First-principles data

1. F-covered Au(100) at a coverage of 17.8 F atoms/nm², starting from the clean surface, reaction F(g) → F(surface), 1.34 nm² supercell: r2SCAN+rVV10 (remark: this method missed its lab check; a rebuilt layer, which a real surface needn't reach) mean differential reaction energy over the range from zero to this coverage -2.71 eV
2. diamond(100)-(2×1), with one H on each dimer atom, after replacing 1.0 H per nm² by Cl, reaction H(surface) + HCl(g) → Cl(surface) + H2(g), 1.01 nm² supercell: HSE06//r2SCAN+rVV10 (remark: r2SCAN+rVV10 missed its lab check on metals) mean differential reaction energy over the range from zero to this coverage 0.85 eV
3. initially bare anatase TiO2(001), after adsorbing 5.5 HF per nm², reaction HF(g) → HF(surface, split or whole), 1.28 nm² cell: r2SCAN+rVV10 (remark: not checked against measurements; a rebuilt layer, which a real surface needn't reach; the starting surface has a lower form) mean differential reaction energy over the range from zero to this coverage -1.85 eV, coverage-averaged reaction energy, 3.1 nm⁻² → this coverage -1.29 eV
4. GaN(0001), with NH2 on three in four of the top Ga atoms and NH3 on the rest, after adsorbing 1.0 HF per nm², reaction HF(g) → HF(surface, split or whole), 1.05 nm² cell: RPA@PBEsol//r2SCAN+rVV10 (remark: not checked against measurements; the polar slab has an unscreened field) mean differential reaction energy over the range from zero to this coverage -1.52 eV
5. Si(111)(2×2) + 1.3 I/nm², adsorbed on the bare adatom–rest-atom surface, reaction I(g) → I(surface), 1.53 nm² supercell: RPBE//r2SCAN+rVV10 (remark: r2SCAN+rVV10 missed its lab check on metals; a rebuilt layer, which a real surface needn't reach) mean differential reaction energy over the range from zero to this coverage -2.58 eV
6. Ge(111), with one H on each top Ge atom, after adsorbing 1.6 H per nm², reaction 1/2 H2(g) → H(surface), 1.25 nm² cell: HSE06//r2SCAN+rVV10 (remark: r2SCAN+rVV10 missed its lab check on metals; a rebuilt layer, which a real surface needn't reach) mean differential reaction energy over the range from zero to this coverage 0.40 eV
7. monolayer-H-terminated 4H-SiC(000-1), one H per surface C atom, after adsorbing 6.1 O per nm², reaction 1/2 O2(g) → O(surface), 0.98 nm² supercell: r2SCAN+rVV10 (remark: this method missed its lab check on metals; a rebuilt layer, which a real surface needn't reach; on the hexagonally stacked one of this polytype's two terraces; this coverage is unstable against its neighbours, or a lower structure was missed) mean differential reaction energy over the range from zero to this coverage -2.39 eV, coverage-averaged reaction energy, 2.0 nm⁻² → this coverage -2.52 eV
8. initially bare Ag(100), after adsorbing 12.0 O per nm², reaction O(g) → O(surface), 1.33 nm² cell: r2SCAN+rVV10 (remark: this method missed its lab check; a rebuilt layer, which a real surface needn't reach) mean differential reaction energy over the range from zero to this coverage -3.46 eV
9. a-HfO2 (6.7 OH/nm²) with 3.3 HCl/nm² adsorbed, reaction HCl(g) → HCl(surface, split or whole), 1.20 nm² supercell: HSE06//r2SCAN+rVV10 (remark: not checked against measurements; a rebuilt layer, which a real surface needn't reach; one patch of a glass that a learned potential made) coverage-averaged reaction energy, 1.7 nm⁻² → this coverage -0.82 eV
10. hydroxylated bixbyite Y2O3(111), with 3.1 bridging OH per nm², after replacing 3.1 OH per nm² by Br, reaction OH(surface) + HBr(g) → Br(surface) + H2O(g), 1.94 nm² supercell: RPBE//r2SCAN+rVV10 (remark: not checked against measurements) mean differential reaction energy over the range from zero to this coverage -0.56 eV, coverage-averaged reaction energy, 2.1 nm⁻² → this coverage -0.08 eV
11. β-Si3N4(0001) slab functionalized with F (6.0 nm⁻²) and NH (6.0 nm⁻²), with HF subsequently adsorbed at 5.3 nm⁻², reaction HF(g) → HF(surface, split or whole), 1.50 nm² supercell: RPA@PBEsol//r2SCAN+rVV10 (remark: not checked against measurements; a rebuilt layer, which a real surface needn't reach) mean differential reaction energy over the range from zero to this coverage -0.92 eV
12. rearranged form of bare C54-TiSi2(001), after adsorbing 30.6 F per nm², reaction HF(g) → F(surface) + 1/2 H2(g), 1.57 nm² cell: rev-vdW-DF2//r2SCAN+rVV10 (remark: not checked against measurements; a rebuilt layer, which a real surface needn't reach) mean differential reaction energy over the range from zero to this coverage -1.28 eV
13. initially unpassivated cubic TaN(100) with hydrogen adsorbed to an areal density of 2.6 atoms/nm², reaction H(g) → H(surface), 0.77 nm² supercell: rev-vdW-DF2//r2SCAN+rVV10 (remark: not checked against measurements; r2SCAN+rVV10's magnetism here may be an artefact; the starting surface has a lower form) mean differential reaction energy over the range from zero to this coverage -2.74 eV
14. tetragonal SrTiO3(001) surface with SrO termination, bare to begin with, plus 0.8 adsorbed HF per nm², reaction HF(g) → HF(surface, split or whole), 1.21 nm² supercell: rev-vdW-DF2//r2SCAN+rVV10 (remark: not checked against measurements) mean differential reaction energy over the range from zero to this coverage -2.17 eV
15. initially bare ZrN(100), after replacing 2.4 N per nm² by 3 F each, reaction N(surface) + 3/2 F2(g) → 3 F(surface) + 1/2 N2(g), 0.84 nm² cell: r2SCAN+rVV10 (remark: not checked against measurements) mean differential reaction energy over the range from zero to this coverage -12.16 eV
16. S-covered Ru(10-10) at a coverage of 6.5 S atoms/nm², starting from the clean surface, reaction H2S(g) → S(surface) + H2(g), 0.92 nm² supercell: rev-vdW-DF2//r2SCAN+rVV10 (remark: r2SCAN+rVV10 missed its lab check; r2SCAN+rVV10's magnetism here may be an artefact) mean differential reaction energy over the range from zero to this coverage -2.63 eV